Computed values

We ran r2SCAN+U on a (0001) slab of B2 Mn1 O6 Sn1 (R3̄) (outermost layer half a plane of Mn, subsurface BO₃) and found that its Δz of surface Mn (positive away from the slab center) is -0.61 Å.

We ran r²SCAN on a (100) slab of Sb3 Zr5 (Pnma) (outermost layer Zr, subsurface Zr, 2 Sb, 2 Zr, Sb and 2 Zr) and found that its Δz of surface Zr (positive away from the slab center) is -0.25 Å.

We ran r²SCAN on the (10-10) surface of hexagonal ZrP (P63/mmc) (ending in P (out of Zr2P) over 2 Zr (out of Zr2P) and 2 P) and found that its Δz of surface P (positive away from the slab center) is -0.20 Å.

We ran r²SCAN on a (100) slab of Cl4 Mg1 Na2 (Pbam) (outermost layer Cl, subsurface Cl and Na) and found that its Δz of surface Cl (positive away from the slab center) is -0.11 Å.